First-principles data

[r2SCAN] scheelite-type CaZnF₄: position of the strongest Raman peak = 481 cm^-1, integrated intensity of the strongest Raman line as a percentage of the total = 26, scattering efficiency of the strongest Raman line = 11 ×10⁻⁹ per cm per sr, Raman efficiency summed over all modes = 43 ×10⁻⁹ per cm per sr, average electronic permittivity εel = 2.27
[r2SCAN] Al2 O5 Sr2 (space group Ima2): position of the strongest Raman peak = 503 cm^-1, integrated intensity of the strongest Raman line as a percentage of the total = 31, scattering efficiency of the strongest Raman line = 35 ×10⁻⁹ per cm per sr, Raman efficiency summed over all modes = 110 ×10⁻⁹ per cm per sr, average electronic permittivity εel = 3.29
[r2SCAN] O3 Sc1 Y1 (space group P6₃cm): position of the strongest Raman peak = 496 cm^-1, integrated intensity of the strongest Raman line as a percentage of the total = 28, scattering efficiency of the strongest Raman line = 100 ×10⁻⁹ per cm per sr, Raman efficiency summed over all modes = 360 ×10⁻⁹ per cm per sr, average electronic permittivity εel = 3.97
[r2SCAN+rVV10 and r2SCAN] ordered AgAlTe₀.₅Se₁.₅ (space group C2): position of the strongest Raman peak = 170 cm^-1, integrated intensity of the strongest Raman line as a percentage of the total = 46, scattering efficiency of the strongest Raman line = 1200 ×10⁻⁹ per cm per sr, Raman efficiency summed over all modes = 2500 ×10⁻⁹ per cm per sr, average electronic permittivity εel = 6.52
[r2SCAN+rVV10 and r2SCAN] defect chalcopyrite ZnAl₂Te₄: position of the strongest Raman peak = 106 cm^-1, integrated intensity of the strongest Raman line as a percentage of the total = 60, scattering efficiency of the strongest Raman line = 3900 ×10⁻⁹ per cm per sr, Raman efficiency summed over all modes = 6500 ×10⁻⁹ per cm per sr, average electronic permittivity εel = 7.37
[r2SCAN] Sr6Bi2O11 (space group P1): position of the strongest Raman peak = 620 cm^-1, integrated intensity of the strongest Raman line as a percentage of the total = 20, scattering efficiency of the strongest Raman line = 390 ×10⁻⁹ per cm per sr, Raman efficiency summed over all modes = 2000 ×10⁻⁹ per cm per sr, average electronic permittivity εel = 3.85
[r2SCAN+rVV10 and r2SCAN] In2 Te4 Zn1 (space group I4̄): position of the strongest Raman peak = 101 cm^-1, integrated intensity of the strongest Raman line as a percentage of the total = 50, scattering efficiency of the strongest Raman line = 13000 ×10⁻⁹ per cm per sr, Raman efficiency summed over all modes = 27000 ×10⁻⁹ per cm per sr, average electronic permittivity εel = 8.73
[r2SCAN] Sr7CaPt2O12 (space group R32): position of the strongest Raman peak = 545 cm^-1, integrated intensity of the strongest Raman line as a percentage of the total = 31, scattering efficiency of the strongest Raman line = 260 ×10⁻⁹ per cm per sr, Raman efficiency summed over all modes = 850 ×10⁻⁹ per cm per sr, average electronic permittivity εel = 4.23
[r2SCAN] O4 Pd1 S1 (space group C2/c): position of the strongest Raman peak = 354 cm^-1, integrated intensity of the strongest Raman line as a percentage of the total = 32, scattering efficiency of the strongest Raman line = 1800 ×10⁻⁹ per cm per sr, Raman efficiency summed over all modes = 5500 ×10⁻⁹ per cm per sr, average electronic permittivity εel = 3.86
[r2SCAN+rVV10 and r2SCAN] Ca1 O3 Sn2 (space group Pnma): position of the strongest Raman peak = 127 cm^-1, integrated intensity of the strongest Raman line as a percentage of the total = 18, scattering efficiency of the strongest Raman line = 700 ×10⁻⁹ per cm per sr, Raman efficiency summed over all modes = 3900 ×10⁻⁹ per cm per sr, average electronic permittivity εel = 5.55
[r2SCAN] MgInAlS4 (space group I-4): position of the strongest Raman peak = 200 cm^-1, integrated intensity of the strongest Raman line as a percentage of the total = 45, scattering efficiency of the strongest Raman line = 640 ×10⁻⁹ per cm per sr, Raman efficiency summed over all modes = 1400 ×10⁻⁹ per cm per sr, average electronic permittivity εel = 4.47
[r2SCAN] NaH₂PO₄·2H₂O (space group P2₁2₁2₁): position of the strongest Raman peak = 2628 cm^-1, integrated intensity of the strongest Raman line as a percentage of the total = 13, scattering efficiency of the strongest Raman line = 32 ×10⁻⁹ per cm per sr, Raman efficiency summed over all modes = 250 ×10⁻⁹ per cm per sr, average electronic permittivity εel = 2.16
[r2SCAN] SrZn2WN4 (space group I-42m): position of the strongest Raman peak = 895 cm^-1, integrated intensity of the strongest Raman line as a percentage of the total = 60, scattering efficiency of the strongest Raman line = 1400 ×10⁻⁹ per cm per sr, Raman efficiency summed over all modes = 2400 ×10⁻⁹ per cm per sr, average electronic permittivity εel = 6.52
[r2SCAN] Li4TaNb3O12 (space group R3): position of the strongest Raman peak = 619 cm^-1, integrated intensity of the strongest Raman line as a percentage of the total = 18, scattering efficiency of the strongest Raman line = 870 ×10⁻⁹ per cm per sr, Raman efficiency summed over all modes = 4900 ×10⁻⁹ per cm per sr, average electronic permittivity εel = 4.86
[r2SCAN] KNO3 (space group R3m): position of the strongest Raman peak = 138 cm^-1, integrated intensity of the strongest Raman line as a percentage of the total = 57, scattering efficiency of the strongest Raman line = 150 ×10⁻⁹ per cm per sr, Raman efficiency summed over all modes = 260 ×10⁻⁹ per cm per sr, average electronic permittivity εel = 2.17
[r2SCAN] 19H-SiC (space group P3m1): position of the strongest Raman peak = 788 cm^-1, integrated intensity of the strongest Raman line as a percentage of the total = 34, scattering efficiency of the strongest Raman line = 53 ×10⁻⁹ per cm per sr, Raman efficiency summed over all modes = 150 ×10⁻⁹ per cm per sr, average electronic permittivity εel = 6.62; vs experiment: SiC (phase not stated): electronic permittivity 6.7 (table mostly at 300 K)